SevenNet-0 (machine-learned potential) run on HfPtCo2Ni2 intermetallic (space group #44), periodic 1/1 multilayer finished: K_0 = 189 GPa
DFT-PBEsol run on Pd4NiCu3 intermetallic (space group #123) finished: G_Hill = 47.72 GPa, VRH-averaged elastic modulus E = 132.1 GPa, single-crystal elastic constant C11 = 305.6 GPa, single-crystal elastic constant C12 = 81.73 GPa, single-crystal elastic constant C13 = 184.9 GPa, single-crystal elastic constant C33 = 196.2 GPa